DFT results

Ca11Cu4In9 [Cmmm, #65] was studied in r2SCAN, where its shear elastic modulus equals 24 GPa and its Young's modulus of elasticity equals 60 GPa.

BaCd2O3 [Immm, #71] was studied in r2SCAN, where its magnetization M equals 0.00 μB/atom.

HfTi2C3 [Immm, #71] (no spin) was studied in r2SCAN, where its ΔE_f equals -0.97 eV/atom.

Within perturbation theory (r2SCAN), MgTeO4 [P2/c, #13] is found to have a clamped-ion permittivity ε_∞ used for AMSET transport calculations of 3.6.

Within r2SCAN's bands fitted to HSE06's (with spin-orbit coupling), BiGaSe3 [P2_1/m, #11] is found to have an electronic band gap used (HSE06 hybrid functional, spin-orbit effects included) of 1.21 eV.

Within r2SCAN, Cu8Si [I4/mmm] is found to have a ρ_el-ph (T = 300 K, lowest-resistivity direction) of 4.20 μΩ cm.

WPd12 [Im-3] was studied in r2SCAN, where its ΔE_f equals -0.01 eV/atom.

The (111) surface of Pd6Ag2S [Fm-3m] was studied in r2SCAN, where its surface energy γ equals 1.22 J m-2.

Al2CO [R-3m, #166] was studied in strained cells' levels (r2SCAN, without spin-orbit coupling), where its electron deformation potential equals 4.1 eV.

MgHf4O9 [C2/m] was studied in r2SCAN, where its shear elastic modulus equals 82 GPa and its Young's modulus of elasticity equals 213 GPa.

Within HSE06, SrCaSi [Pnma] is found to have a ΔE_f of -0.48 eV/atom.

MgGa2SnN4 [Pmn2_1, #31] was studied in r2SCAN, where its mass per unit volume equals 5.59 g/cm³, its decomposition energy (negative if stable) equals 21 meV atom⁻¹ and its atomization energy per atom equals 4.28 eV/atom.

Hg2Sn2Sb3As [C2, #5] was studied in r2SCAN+rVV10, where its K_0 equals 48 GPa.

Sb4Te3Se3 [Cm, #8] was studied in r2SCAN+rVV10, where its shear elastic modulus equals 20 GPa and its Young's modulus of elasticity equals 50 GPa.

rock-salt MgS [Fm-3m] (temperature: 300) was studied in Boltzmann equation in the hybrid HSE06, where its κ_l,avg (HSE06, T = 300 K) equals 15.7 W/m-K, its smallest principal value of the HSE06 BTE lattice thermal conductivity tensor at 300 K equals 15.71 W/m-K, its ratio of maximum to minimum directional lattice thermal conductivity at 300 K from the Boltzmann transport equation with HSE06 equals 1.00, its average phonon broadening relative to mode frequency at 300 K from the BTE with the HSE06 hybrid functional equals 1.49 % and its relative coherence contribution to the lattice thermal conductivity at 300 K (BTE, HSE06) equals 1.33 %.

Within r2SCAN+rVV10, a (310) slab of In3AsSe2S [Cm, #8] is found to have a surface energy γ of 0.59 J m-2.

Within r2SCAN, Ca2VO4 [I4/mmm, #139] is found to have a ΔE_f of -3.07 eV/atom.

Pd5CuP [P4/mmm, #123] was studied in r2SCAN, where its computed energy gap equals 0.00 eV.

Within r2SCAN+rVV10, ScSeS [C2/m, #12] is found to have a shear elastic modulus of 36 GPa and a Young's modulus of elasticity of 92 GPa.

Within r2SCAN, a (311) slab of Tm4NiAl [F-43m, #216] (no spin) is found to have a surface energy γ of 1.33 J m-2.

Within an independent-particle absorption spectrum (r2SCAN, shifted to HSE06's gap), Bi2SeS2 [R-3m, #166] is found to have a computed blueshift of the optical absorption onset from the electronic band gap of 0.53 eV, a birefringence (λ = 589 nm) of 0.562 and a refractive index n (λ = 589 nm) of 4.35.

CuN3 [I4_1/amd, #141] was studied in HSE06, where its computed min. direct gap equals 2.04 eV. Measurements on CuN3 (I41/a) find a band gap of 4.17 eV.

Within r2SCAN, Ga2GeO5 [P-1, #2] is found to have a computed min. direct gap of 3.53 eV.

Within optB86b-vdW, Y2InSn3 [Cmmm] is found to have a ΔE_f of -0.63 eV/atom.